Computed values

near-interface Si vacancy in SiO2/Si0.75Ge0.25(001) with the Si0.75Ge0.25 strained to match Si, in the Si0.75Ge0.25, 5.0 Å away from interface 1, site bonded to 1 germanium and 3 silicon atoms
functional: r²SCAN
remark: one site in one model; not converged with the cell's size; the same calculation in HSE06 missed its lab check
transition level above valence band of Si0.75Ge0.25 (-1/-2): 0.54 eV